{"compound": "amorphous In0.5Ta0.5O1.71N0.19 on 4H-SiC", "method": "r²SCAN with hybrid band edges", "remark": "a learned potential made the glass; this method failed a lab check: barrier for electrons", "conduction band step from the semiconductor to the insulator [eV]": -0.691}
{"compound": "AuCu/SiGe(100) interface", "method": "r²SCAN with HSE06 band edges", "remark": "this method failed its lab check", "Ec − EF at the interface [eV]": 0.81, "EF − Ev at the interface [eV]": 0.23}
{"compound": "Pb/3C-SiC(110) interface", "method": "r²SCAN with HSE06 band edges", "remark": "this method failed its lab check", "Ec − EF at the interface [eV]": 0.52, "EF − Ev at the interface [eV]": 1.70}
{"compound": "Sc2Sb/H-terminated diamond(110) interface", "method": "r²SCAN with HSE06 band edges", "remark": "this method failed its lab check", "Ec − EF at the interface [eV]": 4.95, "EF − Ev at the interface [eV]": 0.34}
{"compound": "H as an interstitial at the interface of NiSi0.5Ge0.5(010) on Si0.5Ge0.5(001)", "system": "1.62×10¹⁴ per cm²", "method": "hybrid DFT (HSE06)", "remark": "another sort of site lies lower; a nearly equal site gives another shift; an idealized interface; the same calculation in r2SCAN failed its lab check", "Schottky barrier height for electrons [eV]": 0.77, "hole Schottky barrier height [eV]": 0.15}
{"compound": "Ta5Si3/Si(111) interface, with Pt segregation", "method": "r²SCAN with HSE06 band edges", "remark": "this method failed its lab check", "Ec − EF at the interface [eV]": 0.70, "EF − Ev at the interface [eV]": 0.42}
{"compound": "orthorhombic CuSe2(010) on top of monoclinic ScAl3N4(010) [wurtzite (11-20)]", "method": "r²SCAN+rVV10 with HSE06 band edges", "remark": "this method failed a lab check: a barrier's change between two metals on one substrate", "Ec − EF at the interface [eV]": 3.08, "EF − Ev at the interface [eV]": 1.96}
{"compound": "Tl/BAs(001) interface", "method": "r²SCAN with HSE06 band edges", "remark": "this method failed a lab check: a barrier's change between two contacts on one III–V crystal; this method failed a lab check: a barrier's change between two nitrides or other such compounds on Si or Ge", "Ec − EF at the interface [eV]": 1.59, "EF − Ev at the interface [eV]": 0.17}
{"compound": "PtSi on Si(111), with segregated Er", "method": "r²SCAN with HSE06 band edges", "remark": "this method failed its lab check; 4f levels left out", "Ec − EF at the interface [eV]": 0.51, "EF − Ev at the interface [eV]": 0.60}
{"compound": "tetragonal Hf3Si2(110) on top of orthorhombic MoO3(100)", "method": "r²SCAN+rVV10 with HSE06 band edges", "remark": "this method failed a lab check: a barrier's change between two metals on one substrate", "Ec − EF at the interface [eV]": 0.12, "EF − Ev at the interface [eV]": 3.08}
{"compound": "Zr5Si3/Si(100) interface, with Sn segregation", "method": "r²SCAN with HSE06 band edges", "remark": "this method failed its lab check", "Ec − EF at the interface [eV]": 0.28, "EF − Ev at the interface [eV]": 0.83}
{"compound": "hexagonal Dy(0001) on top of tetragonal HfSiO4(100)", "method": "r²SCAN+rVV10 with HSE06 band edges", "remark": "this method failed a lab check: a barrier's change between two metals on one substrate; 4f levels left out", "Ec − EF at the interface [eV]": 1.59, "EF − Ev at the interface [eV]": 5.70}
{"compound": "P63/mmc Ti2GaC(0001) on P-3c1 Mg4Ta2O9(0001)", "method": "r²SCAN+rVV10 with HSE06 band edges", "remark": "this method failed a lab check: a barrier's change between two metals on one substrate", "Ec − EF at the interface [eV]": 0.36, "EF − Ev at the interface [eV]": 5.53}
{"compound": "tetragonal IrO2(100) on top of TiO2(101) [I4_1/amd]", "method": "r²SCAN+rVV10 with HSE06 band edges", "remark": "this method failed a lab check: a barrier's change between two metals on one substrate", "Ec − EF at the interface [eV]": 0.72, "EF − Ev at the interface [eV]": 2.87}
{"compound": "PtSn on β-Ga2O3(100)", "method": "r²SCAN with HSE06 band edges", "remark": "this method failed its lab check", "Ec − EF at the interface [eV]": 0.42, "EF − Ev at the interface [eV]": 3.77}
{"compound": "Sn_Ge or Sn_Si substitutional defect at the Ti5Si3(0001)/Si0.5Ge0.5(111) interface", "system": "1.88×10¹⁴ per cm²", "method": "DFT (r2SCAN)", "remark": "another sort of site lies lower; an idealized interface; this method failed its lab check", "Schottky barrier height for electrons [eV]": 0.42, "hole Schottky barrier height [eV]": 0.18}